When a top Sn atom (originally bonded to 5 O and 1 F) carrying 3 HCOO (the surface has 3 F fewer) on fluorinated rutile SnO2(110) (9.3 F/nm²) (1.29 nm² cell) is calculated with r2SCAN+rVV10 (remark: a state may be metastable; sensitive to the slab's thickness), the Bader charge of the Sn atom is 2.60 e, the total Bader charge on the ligands is -1.87 e, the outward atomic displacement of Sn is 0.79 Å, the length of the shortest bond between Sn and a surface atom is 2.12 Å and the remaining back-bond count of the Sn atom to the surface is 4.

We ran r2SCAN+rVV10 on the etch step (*Si)(*SiH)2SiBr + Br2(g) → (*Si)(*SiH)SiBr2 + *SiHBr (Br2 breaking the Si-Si chain bond) on Si(110):H (1 H per top Si) (1.25 nm² cell) and found that its vibrational zero-point correction to ΔE_ads of the unreacted molecule is 0.01 eV.

We ran HSE06 (partly with r2SCAN force constants) + T-matrix and Boltzmann transport on interstitial Co in wurtzite aluminium nitride (space group P63mc) (charge +1, 2 unpaired electrons, no free-carrier scattering, averaged over directions) (remark: the same calculation in r2SCAN missed its lab check on dopants that give free carriers; the defect's scattering is probably a little low; leaves out scattering by the defect's spin or reorientation) and found that its n_defect for a 10% reduction in κ_L at 300 K is 5.6e+18 cm⁻³ and its n_defect for a 50% reduction in κ_L at 300 K is 8e+19 cm⁻³.

When an O vacancy near the interface of SiO2 on Si3N4 (model 2) (2.2 Å into the amorphous SiO2 from interface 1, at a site bonded to 2 Si) is calculated with TASK (remark: one site in one model; the same calculation in HSE06 missed its lab check), the U_eff (q = +1) is -0.38 eV and the U_eff (q = 0) is 4.67 eV.